## Zn2HgS3(11-20) slab (P3m1), d_slab = 3.9 Å
HSE results
surface energy γ: 0.24 J/m^2